Computed values

According to a collision-limit estimate on CCSD(T)//PBE0-D3(BJ), the gas-phase reaction MoO2Et2 → MoO2Et + Et (remark: not checked against measurements) has a log10 k∞ (s⁻¹), upper bound, 200 °C of -9.8, a log10 k∞ (s⁻¹), upper bound, 300 °C of -4.7 and a log10 k∞ (s⁻¹), upper bound, 400 °C of -1.1.
According to HSE06-D3(BJ)//r2SCAN+rVV10, the reaction O-H* + Sn(tBu)(NMe2)3 → O-Sn(tBu)(NMe2)2* + HNMe2 (first ligand exchange) on hydroxylated β-Ga2O3(010), with 5.8 terminal OH and 5.8 bridging OH per nm² (1.37 nm² cell) (remark: r2SCAN+rVV10 missed its lab check on barriers; includes a rearrangement after desorption; other bonds change too) has an overall reaction barrier, maximum energy rise from any state to a subsequent state, including product desorption of 0.17 eV.
According to r2SCAN+rVV10, dicarbonyl(methylcyclopentadienyl)(nitrosyl)molybdenum adsorbed on Co (0001), bare (0.84 nm² periodic slab model) has a shortest distance from the molecule's C to the surface's Co of 1.87 Å, a shortest distance from the molecule's N to the surface's Co of 1.88 Å, a shortest distance from the molecule's Mo to the surface's Co of 2.62 Å, a largest N-O bond stretch on adsorption of 12 % and a net Bader charge on the adsorbed molecule of -1.56 e.
At the optB88-vdW//rev-vdW-DF2 level, splitting of chemisorbed SiCl2I into adsorbed SiClI and a chlorine adatom on Si-terminated WSi2(112) with the tetragonal structure (remark: the same calculation in rev-vdW-DF2 missed its lab check; the saddle has no imaginary mode on a rigid slab) shows a transition-state energy relative to the adsorbed reactant of 0.21 eV.
At the ωB97M-V//ωB97X-D3(BJ) level, the gas-phase dissociation CF2=CH⁺ → C2HF⁺ + F (parent molecule: 2,2-difluorovinyl radical) (remark: not checked against measurements; a ground state's spin is unsure) shows a dissociation energy (T = 0 K) of 3.60 eV.
According to scalar-relativistic r2SCAN, a single gas-phase pair of neutral Zn and Se atoms (state: lowest found, ratio: interaction energy / unscreened nuclear repulsion energy) (remark: not checked against measurements) has a ratio of the interatomic potential to the unscreened nuclear Coulomb repulsion at 1.2 Å of 0.00318, a ratio of the interatomic potential to the unscreened nuclear Coulomb repulsion at 1.3 Å of 0.00213, a ratio of the interatomic potential to the unscreened nuclear Coulomb repulsion at 1.4 Å of 0.00139, a ratio of the interatomic potential to the unscreened nuclear Coulomb repulsion at 1.5 Å of 0.000856, a ratio of the interatomic potential to the unscreened nuclear Coulomb repulsion at 1.6 Å of 0.000476 and a ratio of the interatomic potential to the unscreened nuclear Coulomb repulsion at 1.8 Å of 3e-05.
At the DD-r2SCAN level, a Pd substitutional on Hf (Pd_Hf) in m-hafnium dioxide (total magnetic moment 1 μB for q = -1 and 0 μB for q = -2, metastable configuration at q = -2) (remark: a lower electronic state was found; such values missed their lab check) shows a vertical photoluminescence energy for electron capture at charge -1 of 1.63 eV and a vertical absorption energy for exciting an electron from the defect at charge -2 to the conduction band of 3.85 eV.
At the rev-vdW-DF2//r2SCAN+rVV10 level, the reaction HfCl4 → HfCl3* + Cl* (dissociative adsorption) on bare Ir(111) (1.02 nm² cell) (remark: r2SCAN+rVV10 missed its lab check on barriers; the saddle may be that of another motion) shows an Ea (relative to the adsorbed state) of 0.46 eV, a TS energy vs. separated reactants of -1.28 eV, a reverse reaction barrier of 0.18 eV and an overall activation energy, largest rise from any state to a later one of 0.46 eV.